First-principles data

trigonal Rh₂PtRu₃ (space group P3m1, no. 156), -2% biaxial strain in the (0001) plane | DFT (PBE) (remark: doubtful: it includes the strain energy of another functional's geometry) | strain energy per atom 67.59 meV atom⁻¹
tetragonal NiPt₂Fe (space group P4/mmm, no. 123), +1.5% shear strain between [100] and [001] | EAM (force field) | strain energy per atom 0.779 meV atom⁻¹ | shear stress σs 1.308 GPa
hexagonal ScYO₃ (space group P6₃/mmc, no. 194), +1.6% uniaxial strain along [1-100] | DFT (PBEsol) | strain energy per atom 1.839 meV atom⁻¹ | longitudinal stress in uniaxial tension (+) or compression (−) 2.883 GPa
WO3 (space group Pm-3m), -0.8% uniaxial strain along [001] | DFT-LDA | strain energy per atom 2.206 meV atom⁻¹ | longitudinal stress in uniaxial tension (+) or compression (−) -5.686 GPa
orthorhombic Mo₂W (space group Fmmm, no. 69), +2% biaxial strain in the (100) plane, other dimensions held | EAM (force field) | strain energy per atom 24.90 meV atom⁻¹ | average of the two in-plane principal stresses (tension taken as positive) 12.06 GPa
BiSb₃Se₃Te₃, sheet, +2% uniaxial strain in its plane, at right angles to a shortest lattice vector | PBE+D3(BJ) | strain energy per atom 2.199 meV atom⁻¹ | uniaxial membrane stress (negative in compression) 1.134 N/m
rhombohedral CdCl₂ (space group R3̄m, no. 166), +3% biaxial strain in the (0001) plane, other dimensions held | PBE+D3 | strain energy per atom 8.881 meV atom⁻¹ | average of the two in-plane principal stresses (tension taken as positive) 2.086 GPa
orthorhombic AlGa₂As₃ (space group Imm2, no. 44), +1.5% biaxial strain in the (001) plane, other dimensions held | GFN1-xTB (tight binding) | strain energy per atom 3.889 meV atom⁻¹ | average of the two in-plane principal stresses (tension taken as positive) 1.696 GPa
orthorhombic Ti₃HfN₄ (space group Cmmm, no. 65), -1% biaxial strain in the (001) plane | PET-OMAD-S (machine-learned potential) | strain energy per atom 3.049 meV atom⁻¹ | average of the two in-plane principal stresses (tension taken as positive) -5.027 GPa
monoclinic GaInS₃ (space group C2/m, no. 12), +2% biaxial strain in the (100) plane, other dimensions held | DFT (PBE) | strain energy per atom 7.298 meV atom⁻¹ | average of the two in-plane principal stresses (tension taken as positive) 2.615 GPa
perovskite SnCdO₃, +2.25% uniaxial strain along [010], other dimensions held | PET-OMat-S+D3(BJ) (machine-learned potential) | strain energy per atom 4.810 meV atom⁻¹ | longitudinal stress in uniaxial tension (+) or compression (−) 5.311 GPa
monoclinic AlGa₅P₆ (space group Cm, no. 8), +2% biaxial strain in the (001) plane | GFN1-xTB (tight binding) | strain energy per atom 8.013 meV atom⁻¹ | average of the two in-plane principal stresses (tension taken as positive) 2.795 GPa